First-principles data

## Cu3N (Pm-3m), +1.5% uniaxial strain along [111]
DFT-PBEsol results
strain-induced change in total energy: 0.396 meV atom⁻¹
stress along the uniaxial loading direction (positive for tension): 0.806 GPa

## AuSr$_6$N (C2/m, no. 12)
r²SCAN+D3(BJ) results
heat of formation: -0.4 eV atom⁻¹

## Hg$_2$BeMgS$_4$ (I-42m, no. 121)
DFT-r2SCAN results
CBM effective mass: 0.18 m_e

## MnRb$_2$I$_4$ (I4/mmm, no. 139)
DFT-HSE06 results
volume: 44 Å³ per atom

## PbSn$_2$Si (R3m, no. 160)
DFT-PBEsol results
heat of formation: 0.2 eV atom⁻¹

## IrN2 (P21/c), +1.5% uniaxial strain along [100]
B3LYP+SOC results
strain-induced change in total energy: 4.531 meV atom⁻¹
stress along the uniaxial loading direction (positive for tension): 10.21 GPa

## germanium(IV) nitride (Ge$_3$N$_4$) (P31c, no. 159)
DFT-HSE06 results
computed VBM–CBM gap: 3.8 eV

## AlGa$_2$PBi$_2$ (I-4m2, no. 119)
SevenNet-l3i5 (machine-learned potential) results
remark: without LO-TO splitting
top zone-centre optical mode: 290 cm^-1